Q: What does r2SCAN molecular dynamics give for the recoil ejection of H from the surface of hydroxylated anatase TiO2(001), with 4.7 terminal OH per nm² (PKA: outermost H with 1 H–O bond to the surface, E_PKA = 5.955 eV, direction: outward normal, cell: 1.28 nm², temperature: 0 K, one trajectory)?
A: The H restoring force (t = 1.71 fs) is 5.62 eV/Å, the H restoring force (t = 4.1 fs) is 3.11 eV/Å, the H restoring force (t = 8.46 fs) is 0.90 eV/Å and the H restoring force (t = 15.19 fs) is 0.16 eV/Å.